Computed values

Task: estimate the RPBE result for Mg2Co in P6222.
Answer: magnetic moment per atom 0.34 Bohr magnetons per atom

Task: estimate the DFT-PBEsol result for a (11-20) slab of PdNi2 intermetallic in P-3m1 (slab thickness = 3.9 Å).
Answer: magnetic moment per atom 0.66 Bohr magnetons per atom

Task: estimate the DFT (LDA) result for a (101)-oriented slab of Ba-122 (around 8 angstroms thick, outermost arsenic swapped out for bismuth) (remark: doubtful: the cells may be in different spin or electronic states, so their differences needn't come from the stated change).
Answer: magnetic moment per atom 0.91 Bohr magnetons per atom

Task: estimate the DFT-HSE06 result for CdMnTe2 in P3m1 (remark: not the ground state).
Answer: magnetic moment per atom 1.25 Bohr magnetons per atom

Q: What does vdW-DF2 give for Hf3CrN4 (hafnium chromium nitride) in P4/mmm?
A: The magnetic moment per atom is 0.35 Bohr magnetons per atom.

Q: What does DFT-r2SCAN give for Fe2Co3Ni3 intermetallic in Pmmm?
A: The magnetic moment per atom is 1.64 Bohr magnetons per atom.

Q: What does DFT-PBE give for a CsCl-type NiMn(110) slab (slab thickness = 4.1 Å)?
A: The magnetic moment per atom is 2.26 Bohr magnetons per atom.

Task: estimate the DFT-PBE result for a (010) slab of WVO4 (tungsten vanadium oxide) in Cmmm (slab thickness = 10.3 Å).
Answer: magnetic moment per atom 0.37 Bohr magnetons per atom